First-principles data

Crystal, Symmetry, Case, Method, Remark, Result
MoTiC₂, "R3̄m, rhombohedral", "(101̄0)-oriented surface, 4.4 Å film", N12-SX, -, electronic DOS in a window of about ±0.2 eV centered on the Fermi energy 0.241 states/eV per atom
MgO₂, "Pa3̄, cubic", "substitutional arsenic on the magnesium site, 1 in 16", LDA, -, M_tot per cell 1 μB
GaGeSb, "R3̄m, rhombohedral", "neutral hydrogen in an interstitial position, 24-atom cell, from the pure elements", PBEsol, -, defect formation enthalpy ΔHf 0.92 eV
trirutile Ta₂NiO₆, -, "substitutional hafnium on the nickel site, 1 in 4", r2SCAN, -, unit cell dimension a 4.756 Å; lattice parameter c 9.185 Å; ⟨d⟩ from the doped site to its 6 NNs 2.072 Å; relative change in mean atomic volume 1.984 %
CaAu, Cmcm, "neutral Ca vacancy, 24-atom cell", HSE06, -, electronic DOS in a window of about ±0.4 eV centered on the Fermi energy 0.395 states/eV per atom
AuCuSeS3, P21/m, -, PBEsol, -, lowest Γ-point phonon frequency excluding acoustic modes (imaginary reported as negative) 70.57 1/cm
MoZrGe, "Pnma, orthorhombic", "(100)-oriented surface, 7.0 Å film", PBEsol, -, surface energy per unit area 2.88 J m-2
PdNa₂H₄, "I4/mmm, tetragonal", "(100)-oriented surface, 13.1 Å film", HSE06, -, ionization energy 6.57 eV
Nb₅SrO₈, "P4/m, tetragonal", "substitutional tantalum on the niobium site (4-fold site), 1 in 10", MS1, -, electronic DOS in a window of about ±0.4 eV centered on the Fermi energy 0.166 states/eV per atom
Au2Sn3, R-3c, "(10-11) surface, 11.7 Å film", r2SCAN, -, surface energy per unit area 0.47 J m-2
Mg5PtZn4, P4/mmm, "Li substituting for Mg (next to 6 Mg and 8 Zn), 1 in 20", r²SCAN+SOC, doubtful, electronic DOS in a window of about ±0.4 eV centered on the Fermi energy 0.255 states/eV per atom
Au₂RbK₅Br₄, "C2, monoclinic", -, PBEsol, -, calculated electronic band gap 3.33 eV